With HSE06@PBE, we obtain for a neutral P_{i} center in Na4HgP2 in R-3m, No. 166 (28 atoms per supercell) a theoretical max. energy gap near EF of 0.888 eV, a theoretical energy of the lowest unoccupied state relative to the highest occupied state of 0.888 eV, a net magnetic moment of the simulation cell (spin only) of 1 μB and a maximum atom-resolved spin moment of 0.146 μB.
Calculations on a neutral Ga-on-Se antisite in a sheet of GaSe (36-atom cell) with HSEsol yield a theoretical max. energy gap near EF of 0.965 eV, a theoretical energy of the lowest unoccupied state relative to the highest occupied state of 0.205 eV and a maximum atom-resolved spin moment of 0.169 μB.